structurally rearranged OH-functionalized amorphous InGaZnO<sub>4</sub> surface following OH-to-Cl ligand exchange at 5.2 nm⁻², 1.16 nm² cell by r2SCAN+rVV10 (remark: a rebuilt layer, which a real surface needn't reach; one patch of a glass that a learned potential made) => E<sub>VBM</sub> − E<sub>vac</sub> for the upper half of the slab -7.45 eV, conduction band edge of the slab's upper half on the absolute (vacuum) scale -5.21 eV
a-In–Ga–Zn–O with cation ratio In:Ga:Zn = 1:1:4, Zn atom (bonded to 4 O; 3.43 Å from the defect) at an O vacancy (charge 0; the missing O was bonded to 1 In, 1 Ga and 1 Zn; nearest metals In at 1.1 Å, Zn at 1.8 Å, Ga at 2.9 Å, Zn at 3.1 Å and Zn at 3.3 Å) by LAK on r2SCAN geometries (remark: such values missed their lab check; a learned potential made the glass) => ⁶⁷Zn NQCC (C_Q) -13.0 MHz
Lu-doped wurtzite AlN with Lu on 50% of cation sites, stress-free, one quasi-random Al24Lu24N48 cell, uniform polarization reversal through the layered hexagonal structure by DFT (PBEsol) (remark: not checked against measurements) => transition-state energy for polarization switching, relative to the initial polar state 81.7 meV per formula unit, total energy change on polarization reversal with the dopant configuration frozen 4.1 meV per formula unit, P<sub>sp</sub> (half the switching charge along c) 88.7 μC cm⁻²
Σ25 (430)[001] symmetric tilt grain boundary in fcc Ir by LAK + Landauer transport (remark: the same calculation in r2SCAN missed its lab check) => RA 0.423 fΩ m², mean electron reflection probability 45.8 %, conductance per area from the Landauer formula 1.084 ×10¹⁵ S/m²
O<sub>2</sub>_i molecule in a-In-Ga-Zn-O at an In:Ga:Zn atomic ratio of 1:2:1, at a site beside a void where it rests at charge 0 as a triplet O2 molecule, with O bonded to no metal, and O bonded to no metal by HSE06 hybrid DFT (remark: a learned potential made the glass; not checked against measurements, and a related check on crystals missed; one site in one model) => correlation energy U 0.36 eV
bare Cu(111), reaction Ru(EtCp)2 → Ru(EtCp)* + EtCp* (Ru(EtCp)2 = bis(ethylcyclopentadienyl)ruthenium) at a full inhibitor layer of butylphosphonic acid (bound by BuPO3H2 → PC4H10O3* + ½ H2; 5.4 per nm²), less one molecule per cell,, 1.48 nm² cell, gas at 10 Pa by transition-state theory on rev-vdW-DF2//r2SCAN+rVV10 (remark: not checked against measurements; a surface atom is drawn up, over an unknown barrier; from a constrained structure, not a true saddle; the final products' energy is unknown; the inhibitors move aside, over an unknown barrier; the reference layer relaxed to a lower form; with estimated vibrations) => log10(r<sub>net</sub> / s⁻¹) per site at 150 °C, competing reactions neglected -41.7, log10(r<sub>net</sub> / s⁻¹) per site at 250 °C, competing reactions neglected -33.8, log10(r<sub>net</sub> / s⁻¹) per site at 350 °C, competing reactions neglected -28.5
AlH(CH<sub>3</sub>)<sub>2</sub>* + TiCl<sub>4</sub>* → AlH(CH<sub>3</sub>)<sub>2</sub>Cl* + TiCl<sub>3</sub>* step on the (110) surface of Al<sub>3</sub>Ti with Al termination by harmonic transition-state theory on rev-vdW-DF2 (remark: this method missed its lab check on barriers; the program warned about an electronic state) => log10(k<sub>f</sub>/s⁻¹) at 200 °C, per site at unit coverages 8.5, log10(k<sub>f</sub>/s⁻¹) at 300 °C, per site at unit coverages 9.4, log10(k<sub>f</sub>/s⁻¹) at 400 °C, per site at unit coverages 10.0, log10 of the reverse rate coefficient in s⁻¹ per surface site at 300 °C, for unit coverages of the reacting species 11.2
free-standing (110) slab of cubic (Fm-3m) ZrO<sub>2</sub> with 3 cation layers, bare, held to its symmetry by PBEsol on r2SCAN+rVV10 geometries (remark: not checked against measurements; keeps its phase only while its symmetry is held) => γ<sub>surf</sub> (mean of both faces) 1.7 J/m^2, ΔE vs. bulk monoclinic (P21/c) 1464.3 meV per cation, size of the vacuum-level shift from one face to the other 0.00 eV
TiO<sub>2</sub> (anatase, 8 f.u.) with Sb on 2 of the Ti sites and N on 2 of the O sites, lowest arrangement found, stress-free, space group Pmm2, the ideal anatase cell's axes a ≤ b by DFT-LDA (remark: not checked against measurements; functionals disagree on whether it's polar; includes local shifts around the defects) => mean polar displacement Δ_Ti along a 0.000 Å, average Ti polar off-centering along b 0.000 Å, average Ti polar off-centering along c 0.036 Å
SiO<sub>2</sub> (amorphous, 4.1 surface F per nm²), O atom (in C4H8O; bonded to C, and to Si of the surface) of reacted butanal (inserted into a surface Si-O bond), coverage 0.69 per nm² by r2SCAN ΔSCF on r2SCAN+rVV10 geometries (remark: its lab check passed, but had no case like this; one small patch, and a learned potential made the glass; the surface is metastable, as it has a lower form; other products may be lower) => oxygen 1s ionisation energy referred to the adsorbate-free surface's vacuum level after calibration against a single measured line 538.42 eV, ΔE<sub>B</sub>(O 1s) relative to the substrate line -0.38 eV, initial-state component of the O 1s binding energy shift with respect to the substrate line -0.31 eV, core-hole screening contribution to the O 1s BE shift relative to the substrate signal -0.07 eV
Al1 Sb1, H<sub>i</sub> center, charge -1, no free-carrier scattering by r2SCAN + T-matrix and Boltzmann transport (remark: this method missed its lab check on dopants that give free carriers; the defect's scattering is probably a little low) => k<sub>L</sub> (300 K, defect conc. 1e17 cm⁻³) 62.7 W/mK, phonon thermal conductivity at 300 K and a defect density of 1 × 10¹⁸ cm⁻³ 61.3 W/mK, κ<sub>L</sub> at 300 K with 1 × 10¹⁹ defects/cm³ 51.5 W/mK, lattice thermal conductivity at 300 K for a defect concentration of 1 × 10²⁰ cm⁻³ 27.4 W/mK, k<sub>L</sub> (300 K, defect conc. 1e21 cm⁻³) 10.8 W/mK
HfCl<sub>4</sub>(ads) on Si<sub>0.5</sub>Ge<sub>0.5</sub>(100)-(2×1)-H, with two H per dimer, one on each atom, coverage 0.82 per nm², intact by RPBE-D3//r2SCAN+rVV10 (remark: not checked against measurements; one random arrangement of the alloy) => electronic adsorption energy ΔE<sub>ads</sub>, exothermic negative -0.48 eV
beta-Si<sub>3</sub>N<sub>4</sub> (0001) surface, 6.0 NH<sub>2</sub>/nm² + 6.0 NH/nm², reaction N-H* + Ta(NtBu)(NEt2)3 → N-Ta(NtBu)(NEt2)2* + HNEt2 (first ligand exchange), 1.50 nm² cell by rev-vdW-DF2//r2SCAN+rVV10 (remark: r2SCAN+rVV10 missed its lab check on barriers; includes a rearrangement after desorption) => overall energy barrier including desorption (largest rise from any state to a later one) 1.45 eV
CH<sub>2</sub>CHCCH/Rh(211) by r2SCAN+rVV10//rev-vdW-DF2 (remark: the same calculation in rev-vdW-DF2 missed its lab check on binding energies; the slab's lower magnetic state isn't used) => harmonic free energy of adsorption at 10 Pa and 200 °C -2.95 eV, harmonic free energy of adsorption at 10 Pa and 300 °C -2.64 eV, harmonic free energy of adsorption at 10 Pa and 400 °C -2.33 eV
amorphous Ga<sub>2</sub>O<sub>3</sub> (a-Ga<sub>2</sub>O<sub>3</sub>), O atom (neighbours Ga at 1.81 Å (which has 4 O), Ga at 1.84 Å (5 O), Ga at 1.90 Å (5 O)), defect-free, quenched sample 1, 1 eV broadening, energy scale calibrated to ZnO's measured peak by r2SCAN with half a core hole (remark: not checked against measurements; a learned potential made the glass) => O K-edge absorption intensity at the top of peak 1 of 2 (as a cross section) 1.42 Mb, O K-edge absorption cross section at the 2nd of 2 peaks 0.82 Mb
B2 RhGa by RPBE + Boltzmann transport with electron-phonon scattering (remark: the same calculation in r2SCAN missed its lab check on Hall coefficients for a constant mean free path) => weak-field ordinary Hall coefficient at 295 K 0.771 ×10⁻¹⁰ m³/C, lattice-scattering-limited Hall mobility at 295 K 5.3 cm²/(V s)
a-In–Ga–Zn–O with cation ratio In:Ga:Zn = 2:1:1, O atom (bonded to 2 In and 1 Ga; 3.63 Å from the defect) at an O vacancy holding one H (charge -1; as H on metal; the missing O was bonded to 1 In, 1 Ga and 1 Zn; nearest metals In at 2.2 Å, In at 2.6 Å, Ga at 3.3 Å, Zn at 3.6 Å and Ga at 3.8 Å) by LAK on r2SCAN geometries (remark: such values missed their lab check; a learned potential made the glass; it may ionize in a larger cell; metals trap two of the electrons, and in HSE06 such forms are almost never as stable as charge +1; includes a lasting rearrangement of the glass) => nuclear quadrupole coupling constant C_Q of ¹⁷O 4.05 MHz
Hf1 O4 Zr1 (space group Pc), V<sub>Zr</sub> center, polar orthorhombic phase, Hf and Zr in alternate (001) planes, charge -3, spin 1/2, about C1 symmetry, nucleus: Zr with 7 O at 2.03 to 2.28 Å, 3.2 Å from the atom with the most spin by r2SCAN on HSE06 geometries (remark: this charge is never the stable one; the isotropic part is numerically unsure by about 3 MHz; the isotropic part lacks core polarization; in a test radical the isotropic part was over 25% off the all-electron value) => isotropic component of the ⁹¹Zr hyperfine tensor 1.92 MHz
Al1 N1, O<sub>N</sub>-C<sub>N</sub> pair, in its lowest form at each charge by HSE06 hybrid DFT (remark: the pair may not be bound; not checked against measurements) => P<sub>min</sub> (q = +2, E<sub>F</sub> at VBM), lowest principal value of the elastic dipole tensor P<sub>ij</sub> (P > 0 for expansion) -2.6 eV, second-largest principal value of the elastic dipole tensor P<sub>ij</sub> at q = +2 with the Fermi level at the valence band edge (positive sign for expansion) 3.3 eV, most positive principal value of the elastic dipole tensor for charge state +2, Fermi level pinned at the VBM (positive for an expansive defect) 14.4 eV
(111)-oriented Si surface capped with H atoms, reaction BCl3(g) + H* → BCl2* + HCl(g) (exchange with a surface group; the two bonds swap partners) at a surface Si atom, 1.15 nm² cell by HSE06-D3(BJ)//r2SCAN+rVV10 with a ωB97M-V cluster correction (remark: not checked against measurements) => pre-reaction adsorption energy (negative = energetically favorable) -0.32 eV, overall reaction energy ΔE (isolated reactants → isolated products) 0.56 eV, reaction energy from isolated reactants to adsorbed products (before desorption) 0.38 eV, energy required to desorb the gaseous product 0.18 eV
InAs (F-43m) with 6.25% of the In atoms replaced by Y (1.1×10²¹ cm⁻³), periodic array of neutral dopants, at the undoped r2SCAN+rVV10 lattice, no spin-orbit coupling by HSE06 on r2SCAN geometries (remark: this method missed its lab check) => calculated doping-induced band gap change between the host-like band edges 0.338 eV
the aqueous cleavage of the Si-Ge bond of SiH2(GeH3)-GeH3 (a cluster model of SiGe) by HF2⁻, 3 further explicit waters, etchant at 1 mol/L, associative path by PBE0-D3(BJ)/SMD//B3LYP-D4 (remark: this method missed its lab check; the change with temperature is unreliable; rough, as its top isn't a saddle; ωB97M-V's barriers for Ge and SiGe are far above those from measured etch rates) => lg(k/s⁻¹) per bond from Eyring theory at 80 °C and c(etchant) = 1 mol/L -1.5
A-La<sub>2</sub>O<sub>3</sub>, Al<sub>La</sub> center, net spin 0 μB at charge 0 and 1 μB at charge -1 by DD-r2SCAN (remark: depends on the cell's size; the host also self-traps holes; such values missed their lab check) => vertical emission energy for radiative hole capture at charge state -1 4.23 eV
a-In–Ga–Zn–O with cation ratio In:Ga:Zn = 5:1:6, O vacancy (charge +1; the missing O was bonded to 1 In, 1 Ga and 1 Zn; nearest metals Ga at 1.8 Å, Zn at 2.1 Å, In at 2.4 Å, Zn at 3.3 Å and Zn at 3.8 Å) by r2SCAN meta-GGA (remark: not checked against measurements; a learned potential made the glass; it may ionize in a larger cell; this form is never the stable one in HSE06) => standard deviation of the full EPR spectrum due to In, Ga and H hyperfine splittings 92.3 mT, square root of the second central moment of the full EPR spectrum due to In, Ga and H hyperfine interactions without the nucleus contributing most 10.8 mT, unpaired-spin participation ratio relative to the cell size (about 160 atoms) 0.039
the gas-phase reaction SiH3(NEt2) + HF → SiH2F(NEt2) + H2 by r2SCAN-D4//PBE0-D3(BJ) => enthalpy of reaction at 298 K -150.4 kJ mol⁻¹
substitutional W on the S site in freestanding 2H-WS<sub>2</sub> monolayer by r2SCAN+rVV10 => lowest-energy charge state for a mid-gap Fermi level 0.00 e
isolated neutral Mg–Kr atom pair, lowest electronic state found, positive if the Kr end is positive by scalar-relativistic r2SCAN => net electric dipole at a pair distance of 1.1 Å 3.76 D, net electric dipole at a pair distance of 1.2 Å 3.98 D, net electric dipole at a pair distance of 1.3 Å 4.24 D, net electric dipole at a pair distance of 1.4 Å 4.50 D, net electric dipole at a pair distance of 1.5 Å 4.71 D, net electric dipole at a pair distance of 1.6 Å 4.86 D
titanium-doped Hf<sub>0.5</sub>Zr<sub>0.5</sub>O<sub>2</sub> in the polar Pca2_1 phase, Ti on 6.25% of cation sites, stress-free, one quasi-random Hf15Zr15Ti2O64 cell, uniform polarization reversal with the polar and spacer layers swapping roles by DFT (PBEsol) (remark: the same calculation in r2SCAN+rVV10 missed its lab check; another path to the same state is lower; real films switch at far lower fields) => intrinsic coercive field from max. dE/dP along the path, forward switching 13.3 MV/cm, intrinsic E<sub>c</sub> from the steepest slope of the path (backward) 13.6 MV/cm
alpha-Al<sub>2</sub>O<sub>3</sub>, Ge<sub>Al</sub> center, charge 0, spin 1/2, about C3 symmetry, nucleus: Al with 6 O at 1.85 to 1.97 Å, 3.59 Å from the atom with the most spin, mean of 3 alike by r2SCAN on HSE06 geometries (remark: this charge is never the stable one) => e²qQ/h of ²⁷Al 2.15 MHz, integrated spin magnetization in the atom's Voronoi volume 0.002 electrons
cubic BAs, boron-site copper by HSE06 hybrid DFT => shortest Cu–As separation, defect charge -2 2.19 Å, off-centre displacement of the Cu atom at charge -2 0.01 Å
amorphous HfO<sub>2</sub> with 6.7 OH/nm², (cyclopentadienyl)tris(dimethylamido)hafnium adsorbed on a full inhibitor layer of (dimethylamino)trimethylsilane (bound by SiMe3(NMe2) + H* → SiC3H9* + C2H7N; 2.5 per nm²), less one molecule per cell,, 1.19 nm² cell by transition-state theory on ωB97M-V//r2SCAN+rVV10 (remark: not checked against measurements; one patch of a glass that a learned potential made; with estimated vibrations) => Arrhenius E<sub>a</sub> for molecular desorption at 250 °C 1.17 eV, log10 of the molecular desorption rate constant in s⁻¹ at 150 °C 5.1, log10 of the molecular desorption rate constant in s⁻¹ at 250 °C 7.8, log10 of the molecular desorption rate constant in s⁻¹ at 350 °C 9.6
Mo(CO)2 adsorbed on Mo(110) precovered with 11.4 O per nm², 1.75 nm² cell by optB88-vdW//rev-vdW-DF2 (remark: the same calculation in rev-vdW-DF2 missed its lab check on clean surfaces; the layer has a lower arrangement that the search missed; the clean surface's cell may differ in width) => E<sub>ads</sub> − E<sub>ads</sub>(clean surface), positive if weaker 1.80 eV